[r2SCAN] Si→Ge substitution at the PtSi(110)/Si(111) junction interface, impurity sheet density 1.3×10¹⁴ cm⁻² (remark: an idealized interface; this method failed its lab check): n-type SBH = 0.38 eV, p-type Schottky barrier height = 0.39 eV
[r2SCAN+rVV10 with HSE06 band edges] tetragonal TaAs(101) deposited on monoclinic Y2S3(10-1) (remark: this method failed a lab check: a barrier's change between two metals on one substrate): Φ_Bn = 0.99 eV, Φ_Bp = 1.35 eV
[r2SCAN with HSE06 band edges] Ge(111) with a Nb5Sb4 overlayer (remark: this method failed its lab check): Φ_Bn = 0.62 eV, Φ_Bp = 0.04 eV
[r2SCAN with HSE06 band edges] Ga2AsSb(001) with a TiZn3 overlayer (remark: this method failed its lab check): Φ_Bn = 0.18 eV, Φ_Bp = 0.24 eV
[r2SCAN+rVV10 with HSE06 band edges] Fm-3m Co2MnAl(111) on I4/mmm La2O2Te(101) (remark: this method failed a lab check: a barrier's change between two metals on one substrate): Φ_Bn = 1.27 eV, Φ_Bp = 1.34 eV
[r2SCAN with hybrid band edges] a-Sc0.7La0.3O1.5 in contact with 4H-SiC (remark: a learned potential made the glass; this method failed a lab check: barrier for electrons): CBO (Sc0.7La0.3O1.5 relative to 4H-SiC) = 0.497 eV
[r2SCAN+rVV10 with HSE06 band edges] tetragonal TaRu(110) deposited on rhombohedral Y6WO12(10-11) (remark: this method failed a lab check: a barrier's change between two metals on one substrate): Φ_Bn = 0.27 eV, Φ_Bp = 4.15 eV
[r2SCAN with HSE06 band edges] InP(110) with a Mo2N overlayer (remark: this method failed its lab check): Φ_Bn = 0.28 eV, Φ_Bp = 1.06 eV
[r2SCAN+rVV10 with HSE06 band edges] Bi(0001)/1L-PtS2 contact (remark: this method failed a lab check: a barrier's change between two contacts, against spectra): Φ_Bn = 0.492 eV, Φ_Bp = 2.158 eV
[r2SCAN with HSE06 band edges] Si(001) with an YRh2 overlayer (remark: this method failed its lab check): Φ_Bn = 0.38 eV, Φ_Bp = 0.74 eV
[r2SCAN+rVV10 with HSE06 band edges] cubic LiZn(111) deposited on tetragonal PbTiO3(100) (remark: this method failed a lab check: a barrier's change between two metals on one substrate): Φ_Bn = 0.28 eV, Φ_Bp = 2.58 eV
[r2SCAN with HSE06 band edges] Si(110) with an AuCu3 overlayer (remark: this method failed its lab check): Φ_Bn = 0.58 eV, Φ_Bp = 0.54 eV